Calculated properties

thermal ALD cycle CoCl2 / purge / B2H6 / purge for Co on Co(0001), doses: 10 Pa for 2 s then 100 Pa for 10 s, with 5 s purges by a mean-field microkinetic model on optB88-vdW//rev-vdW-DF2 (worse than guessing on published processes) (remark: this model missed its lab check; growth may be false or begin too cold, as the functionals may put it too far downhill; saturation is unsure, as dense layers rebuild the surface; unlimited, CVD-like growth from an endless supply of gas; growth counts as unlimited only by its amount, and may be saturated) => net Co growth per cycle (300 °C) 40 atoms/nm²